Calculated properties

| formula | symmetry | functional | average distance from V to its 10 nearest neighbors [angstrom] | average distance from Ta to its 10 nearest neighbors [angstrom] |
|---|---|---|---|---|
| Ti<sub>2</sub>TaVGe<sub>2</sub>Si<sub>6</sub> | C2 | PBEsol | 2.642 | 2.702 |